DFT results

## Fe₃CoPdNi intermetallic [Cm], +1.2% axial strain in the [001] direction
DFT (PBEsol) results
lattice constant a: 8.003 Å
lattice constant b: 3.567 Å
lattice constant c: 5.147 Å
density: 9.285 g/cm³
mean distance to the nearest neighbour: 2.497 Å
shortest distance from Ni to its first shell of neighbours: 2.483 Å

## Sn₃S₂Se [Immm], biaxial ε∥ = -2%, (100) plane
DFT (PBEsol) results
lattice constant a: 4.170 Å
lattice constant b: 5.698 Å
lattice constant c: 12.06 Å
density: 5.788 g/cm³
mean distance to the nearest neighbour: 2.850 Å
shortest distance from S to its first shell of neighbours: 2.851 Å

## Ca2LaFeO6 [R-3]
DFT (PBE) results
lattice constant a: 5.870 Å
lattice constant c: 13.59 Å
density: 4.556 g/cm³
mean distance to the nearest neighbour: 2.035 Å
shortest distance from Fe to its first shell of neighbours: 1.889 Å
longest distance from Fe to its first shell of neighbours: 1.889 Å

## MoRu intermetallic [P6̄m2], at p = 5 GPa
DFT (r2SCAN) results
lattice constant a: 2.737 Å
lattice constant c: 4.403 Å
density: 11.45 g/cm³
mean distance to the nearest neighbour: 2.710 Å
shortest distance from Ru to its first shell of neighbours: 2.710 Å
longest distance from Ru to its first shell of neighbours: 2.737 Å

## HfSnO₄ (hafnium tin oxide) [Cmmm], biaxial ε∥ = +1.6%, (100) plane
DFT (PBE) results
lattice constant a: 6.801 Å
lattice constant b: 7.008 Å
lattice constant c: 3.274 Å
density: 7.687 g/cm³
mean distance to the nearest neighbour: 2.107 Å
shortest distance from Sn to its first shell of neighbours: 2.093 Å

## Pb₆SeS₅ [C2/m], biaxial ε∥ = +0.75%, (010) plane
DFT (PBE) results
lattice constant a: 7.457 Å
lattice constant b: 12.75 Å
lattice constant c: 7.458 Å
density: 7.364 g/cm³
mean distance to the nearest neighbour: 3.004 Å
shortest distance from S to its first shell of neighbours: 2.990 Å

## hexagonal Ni2In [P63/mmc], at 8 GPa
DFT (r2SCAN) results
lattice constant a: 4.208 Å
lattice constant c: 5.100 Å
density: 9.862 g/cm³
mean distance to the nearest neighbour: 2.470 Å
shortest distance from Ni to its first shell of neighbours: 2.429 Å
longest distance from Ni to its first shell of neighbours: 2.744 Å
experimental value: Ni2In (B82, P63/mmc) at ambient pressure: a = 4.18, c = 5.13 Å

## In₂Tl₂IClBr₂ [P4mm], -2.4% axial strain in the [110] direction
DFT (PBE) results
lattice constant a: 5.719 Å
lattice constant c: 8.540 Å
density: 5.713 g/cm³
mean distance to the nearest neighbour: 3.260 Å
shortest distance from Br to its first shell of neighbours: 3.224 Å
longest distance from Br to its first shell of neighbours: 4.376 Å

## Pd₂GeSi [P2₁]
DFT (PBEsol) results
lattice constant a: 4.952 Å
lattice constant b: 4.706 Å
lattice constant c: 5.153 Å
density: 8.726 g/cm³
mean distance to the nearest neighbour: 2.480 Å
β of the conventional cell: 96.38 °

## GaInSSe [P6̄m2], -1% axial strain in the [0001] direction
PBE+D3(BJ) results
lattice constant a: 3.808 Å
lattice constant c: 16.00 Å
density: 4.886 g/cm³
mean distance to the nearest neighbour: 2.509 Å
shortest distance from S to its first shell of neighbours: 2.407 Å
longest distance from S to its first shell of neighbours: 2.407 Å

## BaPbSn₂O₆ (barium lead tin oxide) [P4/mmm], biaxial ε∥ = +0.8%, (001) plane
DFT (PBE) results
lattice constant a: 4.192 Å
lattice constant c: 8.267 Å
density: 7.748 g/cm³
mean distance to the nearest neighbour: 2.249 Å
shortest distance from Sn to its first shell of neighbours: 2.044 Å
longest distance from Sn to its first shell of neighbours: 2.096 Å

## Au₂Ag₃In₃ intermetallic [Pmm2]
DFT (PBEsol) results
lattice constant a: 3.146 Å
lattice constant b: 9.408 Å
lattice constant c: 5.064 Å
density: 11.77 g/cm³
mean distance to the nearest neighbour: 2.886 Å
shortest distance from In to its first shell of neighbours: 2.869 Å

## Fe₄Ni₃ intermetallic [Immm], biaxial ε∥ = -2.4%, (001) plane
DFT (PBEsol) results
lattice constant a: 2.418 Å
lattice constant b: 3.414 Å
lattice constant c: 17.84 Å
density: 9.010 g/cm³
mean distance to the nearest neighbour: 2.418 Å
shortest distance from Ni to its first shell of neighbours: 2.418 Å

## EuTiO3 [Pm-3m]
DFT (PBEsol) results
lattice constant a: 3.879 Å
density: 7.052 g/cm³
mean distance to the nearest neighbour: 2.100 Å
shortest distance from Eu to its first shell of neighbours: 2.743 Å
longest distance from Eu to its first shell of neighbours: 2.743 Å
experimental value: a = 3.897 Å (perovskite type), density = 6.952 g/cm³ (perovskite type, X-ray cell volume)

## cubic indium nitride
DFT (PBE) results
lattice constant a: 5.052 Å
density: 6.637 g/cm³
mean distance to the nearest neighbour: 2.188 Å
experimental value: a = 4.98 Å (3C, 298 K), density = 6.97 g/cm³ (cubic, X-ray)

## MoW₂S₃Se₃ [Cm], biaxial ε∥ = -0.8%, (001) plane
PBE+D3(BJ) results
lattice constant a: 12.49 Å
lattice constant b: 3.193 Å
lattice constant c: 9.687 Å
density: 8.014 g/cm³
mean distance to the nearest neighbour: 2.442 Å
shortest distance from Se to its first shell of neighbours: 2.520 Å